{"compound": "C₅FeO₅", "space_group": "#15", "system": "(001)-plane biaxial strain: +1%", "method": "DFT-LDA", "electron band mass [m₀]": 4.98}
{"compound": "sodium hexafluorotantalate", "space_group": "#132", "system": "[001], [110] shear strain component = +4.5%", "method": "r²SCAN", "remark": "doubtful", "electron band mass [m₀]": 6.47}
{"compound": "alpha-tetrathiafulvalene (C6H4S4)", "space_group": "P21/c", "system": "at 1 GPa", "method": "r²SCAN+rVV10", "remark": "doubtful", "electron band mass [m₀]": 1.19}
{"compound": "Mg3Al2S5Se", "space_group": "R3", "method": "AK13", "electron band mass [m₀]": 1.37}
{"compound": "ThZrTiO₆", "space_group": "#8", "system": "+0.8% [100] uniaxial strain", "method": "r²SCAN+rVV10", "remark": "doubtful", "electron band mass [m₀]": 3.79}
{"compound": "C₁₁H₁₃ClN₂O", "space_group": "#2", "system": "+0.5% [100] uniaxial strain", "method": "r²SCAN+D4", "remark": "doubtful", "electron band mass [m₀]": 5.23}
{"compound": "Sb₇O₅F₁₁", "space_group": "#5", "method": "GGA-PBEsol", "remark": "doubtful", "electron band mass [m₀]": 1.22}
{"compound": "Sb₃Cl₁₄Br", "space_group": "#87", "system": "in the unit cell of P₃Cl₁₄Br", "method": "r²SCAN", "electron band mass [m₀]": 0.33}
{"compound": "Li₂SiSe₃", "space_group": "#36", "method": "r²SCAN", "electron band mass [m₀]": 0.58}
{"compound": "ScAg3As2O8", "space_group": "C2/m", "system": "+2.4% biaxial strain in the (100) plane", "method": "v2-sregTM", "electron band mass [m₀]": 0.39}
{"compound": "HfSnGe2O8", "space_group": "C2/m", "method": "GGA-PBEsol", "electron band mass [m₀]": 0.29}
{"compound": "Ge2Bi2Te5", "space_group": "Cm", "method": "r²SCAN", "remark": "doubtful: the gap is so narrow that the bands may be inverted", "electron band mass [m₀]": 0.10}
{"compound": "manganese fluorotitanate", "space_group": "#2", "method": "HSE", "remark": "doubtful", "electron band mass [m₀]": 4.54}
{"compound": "Mg2ScVO6", "space_group": "R3", "method": "GGA-PBEsol", "electron band mass [m₀]": 3.26}
{"compound": "Zn4GaAlO7", "space_group": "P63/mmc", "system": "on the lattice of Zn4InAlO7", "method": "mBJ", "electron band mass [m₀]": 0.40}
{"compound": "Na₂InH₅", "space_group": "#123", "method": "HSE", "electron band mass [m₀]": 0.38}
{"compound": "La₂AlInO₆", "space_group": "#148", "method": "MS2", "electron band mass [m₀]": 0.72}
{"compound": "C8H6Br4", "space_group": "P-1", "method": "r²SCAN+D3(BJ)", "electron band mass [m₀]": 2.76}
{"compound": "Zn₂GeSn₃O₆", "space_group": "#8", "method": "GGA-PBEsol", "electron band mass [m₀]": 0.52}
{"compound": "Au₂GaAsSe₄", "space_group": "#82", "method": "HSE", "electron band mass [m₀]": 0.30}
{"compound": "Rb2MgPo2", "space_group": "Ibam", "method": "N12", "electron band mass [m₀]": 0.17}
{"compound": "C14H4S12", "space_group": "P-1", "method": "r²SCAN+D3(BJ)", "remark": "doubtful", "electron band mass [m₀]": 2.43}
{"compound": "Na₂ZnSiSe₄", "space_group": "#82", "system": "under 4 GPa pressure", "method": "r²SCAN", "electron band mass [m₀]": 0.24}
{"compound": "SnTeSe₄", "space_group": "#12", "method": "MS2", "electron band mass [m₀]": 0.31}